{"formula": "polar o-HfO2 co-doped on the cation sublattice with Ca (3.12%) and Mo (3.12%)", "case": "stress-free, one quasi-random Hf30CaMoO64 cell", "xc": "r²SCAN+rVV10", "average dynamical charge of Ca, Born (transverse) [e]": 2.59, "average dynamical charge of Hf, Born (transverse) [e]": 5.22, "average dynamical charge of Mo, Born (transverse) [e]": 6.33, "average dynamical charge of O, Born (transverse) [e]": -2.59}